Calculated properties

r2SCAN+rVV10 gives Ca4P2Se (Fd-3m) a conduction-band density-of-states effective mass of 0.49 mₑ, an effective conduction band density of states (300 K) of 8.6e+18 cm^-3, a ΔE to next CB of 0.93 eV, an effective mass of a hole (m*h) of 2.4 mₑ, a hole DOS mass mdh of 19 mₑ and an effective density of states in the valence band at room temperature of 2.1e+21 cm^-3.
r2SCAN+U predicts that RaMn2O4 (P2_1/m) has a conduction-band density-of-states effective mass of 9.1 mₑ, an effective conduction band density of states (300 K) of 6.9e+20 cm^-3, a ΔE to next CB (same spin) of 0.00 eV, an effective mass of a hole (m*h) of 1.1 mₑ, a hole DOS mass mdh of 2.7 mₑ and an effective density of states in the valence band at room temperature of 1.1e+20 cm^-3.
r2SCAN+rVV10 predicts that C12H6N4O2S (P-1) has a conduction-band density-of-states effective mass of 2.4 mₑ, an effective conduction band density of states (300 K) of 9.3e+19 cm^-3, a ΔE to next CB of 0.10 eV, an effective mass of a hole (m*h) of 9.7 mₑ, a hole DOS mass mdh of 5.6 mₑ and an effective density of states in the valence band at room temperature of 3.4e+20 cm^-3.
r2SCAN+rVV10 predicts that CsNaPuBr6 (P-31c) has a conduction-band density-of-states effective mass of 12 mₑ, an effective conduction band density of states (300 K) of 1e+21 cm^-3, a ΔE to next CB (same spin) of 0.00 eV, a ΔE from CBM to opposite-spin CBM of 1.13 eV, an effective mass of a hole (m*h) of 5.6 mₑ and a hole DOS mass mdh of 3.9 mₑ.
r2SCAN+U predicts that α-VO(TeO3) (P2_1/c) has a conduction-band density-of-states effective mass of 3.8 mₑ, an effective conduction band density of states (300 K) of 1.8e+20 cm^-3, a ΔE to next CB (same spin) of 0.00 eV, a ΔE from CBM to opposite-spin CBM of 0.65 eV, an effective mass of a hole (m*h) of 2.7 mₑ and a hole DOS mass mdh of 2.0 mₑ.
r2SCAN+rVV10 gives C12H12Br2CuN2O3 (P-1) a conduction-band density-of-states effective mass of 19 mₑ, an effective conduction band density of states (300 K) of 2.1e+21 cm^-3, a ΔE to next CB (same spin) of 0.54 eV, a hole DOS mass mdh of 15 mₑ, an effective density of states in the valence band at room temperature of 1.4e+21 cm^-3 and an E(VB) − E(VB−1) in the spin channel of the valence-band maximum of 0.28 eV.
r2SCAN predicts that Y11Ta5O28 (Pm) has a conduction-band density-of-states effective mass of 5.8 mₑ, an effective conduction band density of states (300 K) of 3.5e+20 cm^-3, a ΔE to next CB of 0.00 eV, an effective mass of a hole (m*h) of 2.8 mₑ, a hole DOS mass mdh of 3.6 mₑ and an effective density of states in the valence band at room temperature of 1.7e+20 cm^-3.
r2SCAN gives CsNa(NO3)2 (C2/c) a conduction-band density-of-states effective mass of 6.9 mₑ, an effective conduction band density of states (300 K) of 4.5e+20 cm^-3, a ΔE to next CB of 0.04 eV, an effective mass of a hole (m*h) of 34 mₑ, a hole DOS mass mdh of 25 mₑ and an effective density of states in the valence band at room temperature of 3.1e+21 cm^-3.
r2SCAN gives Rb2GeCl2F4 (C2/m) a conduction-band density-of-states effective mass of 0.77 mₑ, an effective conduction band density of states (300 K) of 1.7e+19 cm^-3, a ΔE to next CB of 2.58 eV, an effective mass of a hole (m*h) of 7.1 mₑ, a hole DOS mass mdh of 9.0 mₑ and an effective density of states in the valence band at room temperature of 6.7e+20 cm^-3.
r2SCAN predicts that K2PrZr(PO4)3 (P2_13) has a conduction-band density-of-states effective mass of 13 mₑ, an effective conduction band density of states (300 K) of 1.2e+21 cm^-3, a ΔE to next CB of 0.00 eV, an effective mass of a hole (m*h) of 27 mₑ, a hole DOS mass mdh of 20 mₑ and an effective density of states in the valence band at room temperature of 2.2e+21 cm^-3.
r2SCAN+rVV10 predicts that ZnSb2 (P21/c) has a conduction-band density-of-states effective mass of 0.23 mₑ, an effective conduction band density of states (300 K) of 2.7e+18 cm^-3, a ΔE to next CB of 0.00 eV, an effective mass of a hole (m*h) of 0.24 mₑ, a hole DOS mass mdh of 0.80 mₑ and an effective density of states in the valence band at room temperature of 1.8e+19 cm^-3.
r2SCAN+rVV10 predicts that MgHgCd2S4 (I-42m) has a conduction-band density-of-states effective mass of 0.18 mₑ, an effective conduction band density of states (300 K) of 2e+18 cm^-3, a ΔE to next CB of 2.22 eV, an effective mass of a hole (m*h) of 1.0 mₑ, a hole DOS mass mdh of 1.8 mₑ and an effective density of states in the valence band at room temperature of 6.2e+19 cm^-3.
r2SCAN+rVV10 predicts that C2H4N2O4 (P-1) has a conduction-band density-of-states effective mass of 12 mₑ, an effective conduction band density of states (300 K) of 1.1e+21 cm^-3, a ΔE to next CB of 0.01 eV, an effective mass of a hole (m*h) of 18 mₑ, a hole DOS mass mdh of 17 mₑ and an effective density of states in the valence band at room temperature of 1.7e+21 cm^-3.
r2SCAN gives Sr6AmO8 (Fm-3m) a conduction-band density-of-states effective mass of 6.8 mₑ, an effective conduction band density of states (300 K) of 4.4e+20 cm^-3, a ΔE to next CB (same spin) of 0.00 eV, a ΔE from CBM to opposite-spin CBM of 1.71 eV, an effective mass of a hole (m*h) of 3.3 mₑ and a hole DOS mass mdh of 2.0 mₑ.
r2SCAN+rVV10 gives RbBSe3 (P2_1/c) a conduction-band density-of-states effective mass of 2.5 mₑ, an effective conduction band density of states (300 K) of 9.8e+19 cm^-3, a ΔE to next CB of 0.01 eV, an effective mass of a hole (m*h) of 1.3 mₑ, a hole DOS mass mdh of 1.8 mₑ and an effective density of states in the valence band at room temperature of 6.3e+19 cm^-3.
r2SCAN gives Ca2Mg2CuP3 (P6_3/mmc) a conduction-band density-of-states effective mass of 1.1 mₑ, an effective conduction band density of states (300 K) of 3e+19 cm^-3, a ΔE to next CB of 0.00 eV, an effective mass of a hole (m*h) of 0.41 mₑ, a hole DOS mass mdh of 1.1 mₑ and an effective density of states in the valence band at room temperature of 3e+19 cm^-3.
r2SCAN predicts that NaAsS2 (P21/c) has a conduction-band density-of-states effective mass of 0.90 mₑ, an effective conduction band density of states (300 K) of 2.1e+19 cm^-3, a ΔE to next CB of 1.41 eV, an effective mass of a hole (m*h) of 1.9 mₑ, a hole DOS mass mdh of 2.3 mₑ and an effective density of states in the valence band at room temperature of 8.7e+19 cm^-3.
r2SCAN gives Gd5Y11O24 (P1) a conduction-band density-of-states effective mass of 0.52 mₑ, an effective conduction band density of states (300 K) of 9.4e+18 cm^-3, a ΔE to next CB (same spin) of 0.40 eV, a ΔE from CBM to opposite-spin CBM of 0.02 eV, an effective mass of a hole (m*h) of 6.5 mₑ and a hole DOS mass mdh of 4.9 mₑ.
r2SCAN+rVV10 gives NdPmBr3 (C2/m) a conduction-band density-of-states effective mass of 3.1 mₑ, an effective conduction band density of states (300 K) of 1.4e+20 cm^-3, a ΔE to next CB of 0.10 eV, an effective mass of a hole (m*h) of 3.0 mₑ, a hole DOS mass mdh of 4.1 mₑ and an effective density of states in the valence band at room temperature of 2.1e+20 cm^-3.
r2SCAN gives SrCaHgPb (F-43m) a conduction-band density-of-states effective mass of 1.6 mₑ, an effective conduction band density of states (300 K) of 4.9e+19 cm^-3, a ΔE to next CB of 0.04 eV, an effective mass of a hole (m*h) of 0.16 mₑ, a hole DOS mass mdh of 2.5 mₑ and an effective density of states in the valence band at room temperature of 1e+20 cm^-3.
r2SCAN+U+rVV10 gives TlMoH2Br8 (P-1) a conduction-band density-of-states effective mass of 3.4 mₑ, an effective conduction band density of states (300 K) of 1.6e+20 cm^-3, a ΔE to next CB (same spin) of 0.03 eV, a ΔE from CBM to opposite-spin CBM of 1.65 eV, an effective mass of a hole (m*h) of 0.85 mₑ and a hole DOS mass mdh of 1.9 mₑ.
r2SCAN+rVV10 gives Se2S (P2_1) a conduction-band density-of-states effective mass of 2.1 mₑ, an effective conduction band density of states (300 K) of 7.6e+19 cm^-3, a ΔE to next CB of 0.00 eV, an effective mass of a hole (m*h) of 1.1 mₑ, a hole DOS mass mdh of 1.7 mₑ and an effective density of states in the valence band at room temperature of 5.4e+19 cm^-3.
r2SCAN+rVV10 predicts that MnFeS2 (P-4m2) has a conduction-band density-of-states effective mass of 0.71 mₑ, an effective conduction band density of states (300 K) of 1.5e+19 cm^-3, a ΔE to next CB (same spin) of 0.55 eV, a ΔE from CBM to opposite-spin CBM of 0.34 eV, an effective mass of a hole (m*h) of 4.8 mₑ and a hole DOS mass mdh of 9.2 mₑ.
r2SCAN predicts that Ca7Ge2NbN9 (P2_1/m) has a conduction-band density-of-states effective mass of 1.1 mₑ, an effective conduction band density of states (300 K) of 2.8e+19 cm^-3, a ΔE to next CB of 0.18 eV, an effective mass of a hole (m*h) of 1.7 mₑ, a hole DOS mass mdh of 3.6 mₑ and an effective density of states in the valence band at room temperature of 1.7e+20 cm^-3.
r2SCAN+rVV10 gives TlEuPS4 (Pnma) a conduction-band density-of-states effective mass of 0.73 mₑ, an effective conduction band density of states (300 K) of 1.6e+19 cm^-3, a ΔE to next CB (same spin) of 0.41 eV and an E(VB) − E(VB−1) in the spin channel of the valence-band maximum of 0.00 eV.
r2SCAN+rVV10 gives KTl2GaI4 (P2/m) a conduction-band density-of-states effective mass of 0.41 mₑ, an effective conduction band density of states (300 K) of 6.6e+18 cm^-3, a ΔE to next CB of 0.20 eV, an effective mass of a hole (m*h) of 0.39 mₑ, a hole DOS mass mdh of 0.53 mₑ and an effective density of states in the valence band at room temperature of 9.7e+18 cm^-3.
r2SCAN+U predicts that MgNiO2 (R-3m) has a conduction-band density-of-states effective mass of 8.4 mₑ, an effective conduction band density of states (300 K) of 6.1e+20 cm^-3, a ΔE to next CB (same spin) of 0.13 eV, an effective mass of a hole (m*h) of 2.8 mₑ, a hole DOS mass mdh of 5.3 mₑ and an effective density of states in the valence band at room temperature of 3.1e+20 cm^-3.
r2SCAN+rVV10 predicts that Li2USn3Se6 (C2/m) has a conduction-band density-of-states effective mass of 11 mₑ, an effective conduction band density of states (300 K) of 8.8e+20 cm^-3, a ΔE to next CB (same spin) of 0.00 eV, an effective mass of a hole (m*h) of 0.46 mₑ, a hole DOS mass mdh of 0.45 mₑ and an effective density of states in the valence band at room temperature of 7.7e+18 cm^-3.
r2SCAN+rVV10 gives AcMgGeBr (R-3m) a conduction-band density-of-states effective mass of 1.3 mₑ, an effective conduction band density of states (300 K) of 3.8e+19 cm^-3, a ΔE to next CB of 0.15 eV, an effective mass of a hole (m*h) of 2.5 mₑ, a hole DOS mass mdh of 4.5 mₑ and an effective density of states in the valence band at room temperature of 2.4e+20 cm^-3.
r2SCAN gives KNaAs2O6 (C2/c) a conduction-band density-of-states effective mass of 0.56 mₑ, an effective conduction band density of states (300 K) of 1e+19 cm^-3, a ΔE to next CB of 1.16 eV, an effective mass of a hole (m*h) of 9.8 mₑ, a hole DOS mass mdh of 12 mₑ and an effective density of states in the valence band at room temperature of 9.9e+20 cm^-3.
r2SCAN gives Na4ScIn3S8 (R-3m) a conduction-band density-of-states effective mass of 0.88 mₑ, an effective conduction band density of states (300 K) of 2.1e+19 cm^-3, a ΔE to next CB of 0.00 eV, an effective mass of a hole (m*h) of 1.0 mₑ, a hole DOS mass mdh of 6.5 mₑ and an effective density of states in the valence band at room temperature of 4.2e+20 cm^-3.
r2SCAN+U predicts that MnCrF5 (C2/c) has a conduction-band density-of-states effective mass of 7.4 mₑ, an effective conduction band density of states (300 K) of 5.1e+20 cm^-3, a ΔE to next CB (same spin) of 0.47 eV, a ΔE from CBM to opposite-spin CBM of 1.26 eV, an effective mass of a hole (m*h) of 1.9 mₑ and a hole DOS mass mdh of 3.1 mₑ.